DFT results

r2SCAN meta-GGA predicts that In3Ga2P4Sb [Cm] (remark: without LO-TO splitting) has a top zone-centre optical mode of 356 cm-1.